According to DFT (PBEsol), AgAu7O4 (P2/m) has a mean Au-site bond distance (CN = 2) of 2.046 Å.